Calculated properties

Task: estimate the DFT (PBEsol) result for Sr2Sb2O5 (#12).
Answer: Voigt–Reuss–Hill shear modulus 19.10 GPa, E_Hill 50.37 GPa, Poisson's ratio (Hill) 0.319, isotropic aggregate VP 3.684 km s⁻¹ and transverse elastic wave velocity in the polycrystal 1.901 km s⁻¹

Q: What does AM05 give for ordered Ba0.25Ca0.75Se (#123) (pressure: 2 GPa)?
A: The average volume per atom is 27.6 Å³/atom.

Q: What does SevenNet-0 (machine-learned potential) give for CdCuOS (#129) (biaxial ε∥ = -1.5%, (100) plane)?
A: The E_strain is 2.300 meV per atom and the average in-plane stress (σxx + σyy)/2 (tensile > 0) is -1.506 GPa.

Q: What does HSE06 hybrid DFT give for SrCaIr2Si2 (#99)?
A: The lowest optical phonon frequency at Γ (imaginary shown as negative) is 109.3 cm-1.